Computed values

[LDA] Gd–Ti co-doped polar o-phase HfO₂ (Pca2_1) with Gd on 6.25% and Ti on 3.12% of cation sites, compensated by vacancies on 1.56% of O sites, 0 GPa, Hf₂₉Gd₂TiO₆₃ quasirandom supercell, single configuration: mean static k value at fixed strain = 22.5, clamped static relative permittivity along a (long axis) = 19.5, static dielectric constant along b at fixed strain = 24.0, static dielectric constant along the polar c axis at fixed strain = 24.1
[r2SCAN with a full core hole] amorphous In₂O₃ (a-In₂O₃), O atom (neighbours In at 2.07 Å (which has 4 O), In at 2.11 Å (5 O), In at 2.16 Å (6 O); 2.58 Å from the defect) at an O vacancy (charge 0; the missing O was bonded to 3 In; nearest metals In at 1.7 Å, In at 2.1 Å, In at 2.3 Å, In at 3.3 Å and In at 4.0 Å), convolved with a 1 eV broadening function, energies calibrated on the observed peak of ZnO (remark: not checked against measurements; a learned potential made the glass; the structure isn't a minimum in HSE06; it may ionize in a larger cell): absolute height of the 1st of 2 peaks in the oxygen K-edge absorption spectrum = 0.90 Mb, σ_abs at O K-edge peak 2 of 2 = 0.84 Mb
[ωB97X-D3(BJ)] gaseous In(allyl), name: (allyl)indium (remark: a structure keeps a stray imaginary mode): shortest In–C bond length (central atom to ligand) = 2.538 Å, longest In(center)–C(ligand) distance = 2.545 Å
[PBEsol] ZnO in the wurtzite structure, (0001) epitaxial film, in-plane biaxial strain -1% (remark: not checked against measurements): kt^2 = 5.4 %